Computed values

With GGA-PBEsol, we obtain for a (001) film of FeAs (about 9 Å thick) (remark: not the ground state; doubtful) a DOS within ~0.2 eV of E_F of 1.019 states/eV per atom, a spin polarization near E_F of -39.06 % and a largest local magnetic moment (spin contribution) of 1.900 μ_B.

With WC, we obtain for Sn_{Ga} in GaVO4 (space group Cmcm) (substitution level 1/6) (remark: doubtful: it includes the strain energy of another functional's geometry) a ΔE_sub of 1.92 eV.

With optPBE-vdW, we obtain for Pt_{Ti} in TiS3 (space group P2_1/m) (substitution level 1/8) (remark: doubtful: it includes the strain energy of another functional's geometry) a ΔE_sub of 4.36 eV.

Calculations on Sb6SeTe8 (space group C2/m) with r²SCAN+D3(BJ) yield a formation enthalpy of -0.15 eV per atom.

Calculations on Fe2Pt2Ni3 (space group I4/mmm) with GGA-PBEsol (remark: without LO-TO splitting) yield a highest optical phonon frequency at Γ of 291 cm^-1.

Calculations on Cd_{In} (11-fold site) in Sc3Ni2In4 (space group P-6) (substitution level 1/12) with GGA-PBEsol yield a ΔE_sub of 0.15 eV.

With HSE, we obtain for a 2D form of LaOAt a calculated widest DOS gap near the Fermi level E_F of 4.413 eV and a calculated E_gap (HOMO-LUMO) of 4.413 eV.

Calculations on the (101) Ti5Fe4Ga surface (space group P4/mmm) (8.6 Å thick layer) with HSE yield a calculated E_gap of 0.00 eV.

With GGA-PBEsol, we obtain for a (100)-cut slab of TlCu3Se2 (t ≈ 14 Å, outermost Se atoms replaced with S) an electron affinity of 3.81 eV.

With r²SCAN, we obtain for Ti2FeIr (space group Fm-3m) a total magnetic moment per atom of 0.22 μB/atom.

With r²SCAN, we obtain for Al_{Hg} (next to 2 Se and 2 Te) in Hg4SSe2Te (space group Pmm2) (substitution level 1/16) a lattice parameter a of 4.398 angstrom, a unit cell dimension b of 8.745 angstrom, a c-axis lattice parameter of 6.211 angstrom, an average of the 4 shortest interatomic distances from the doping site of 2.535 angstrom and a lattice volume change on a per-atom basis of -0.347 %.

With PBEsol+D3, we obtain for Ge_{Al} in Ga3AlSe3S (space group P6_3mc) (substitution level 1/6) (remark: doubtful) a net spin magnetic moment per cell of 0.162 μ_B and a largest local magnetic moment (spin contribution) of 0.021 μ_B.